First-principles data

Ca4BiSbO (space group I4mm); HSE; calculated band gap Eg: 1.54 eV
Y4Nb3VO16 (space group P-4); r2SCAN+rVV10; calculated band gap Eg: 3.27 eV
KTlWO4 (space group C2/c); r2SCAN+rVV10; calculated band gap Eg: 4.24 eV
Pd3In4 (space group P4/mmm); GGA-PBEsol; calculated band gap Eg: 0.00 eV
layered LiFeO2 (space group R-3m); r²SCAN; calculated band gap Eg: 1.28 eV
LiCo2Si (space group Fm-3m); GGA-PBEsol; calculated band gap Eg: 0.00 eV
RbAs4O6Br (space group F-43m); HSE; calculated band gap Eg: 2.75 eV
CsAlH5As3O12 (space group Cc); GW (G0W0@r2SCAN); calculated band gap Eg: 7.26 eV
Ga2AlSb3 (space group Imm2); HSE; calculated band gap Eg: 1.21 eV
LiPbBiF8 (space group I-4); G0W0 with spin-orbit coupling; calculated band gap Eg: 5.37 eV
CsScV2O7 (space group R3m); r²SCAN; calculated band gap Eg: 3.09 eV
Ta2AlC MAX phase (space group P63/mmc); r2SCAN+rVV10; calculated band gap Eg: 0.00 eV; vs expt.: band gap 0 eV (211 MAX phase, a metal, no gap)
AuICl2 (space group C2221); HSE; calculated band gap Eg: 1.20 eV
Tl2Si2O7 (space group C2/m); DD-r2SCANH with spin-orbit coupling; calculated band gap Eg: 3.74 eV
GaSnSbO6 (space group Cm); HSE; calculated band gap Eg: 3.16 eV
SrZn3ZrN4 (space group P42/m); HSE; calculated band gap Eg: 2.78 eV
NaLi2H3 (space group P-3m1); r2SCANh; calculated band gap Eg: 5.07 eV
TlC2O2 (space group C2/m); DD-r2SCANH with spin-orbit coupling; calculated band gap Eg: 3.76 eV
La2NI2Br (space group Ibam); DD-r2SCANH with spin-orbit coupling; calculated band gap Eg: 4.16 eV
AgBiSeS (space group Pmn21); HSE; calculated band gap Eg: 0.98 eV
GeP2 (space group Pmc21); r2SCAN+rVV10; calculated band gap Eg: 1.36 eV
CaCl2 (space group Pbcn); HSE; calculated band gap Eg: 7.04 eV; vs expt.: CaCl2 (Pnnm): band gap 10.5 eV (single crystal, XPS and quantum yield)
MgSnO3 (space group R3c); HSE; calculated band gap Eg: 4.23 eV; vs expt.: MgSnO3 (phase not stated): optical gap 3.38 eV (film, direct allowed, spray-deposited from 1:1 Mg:Sn solution, annealed at 500 C, Tauc plot)
PaGa (space group Cmcm); r²SCAN; calculated band gap Eg: 0.00 eV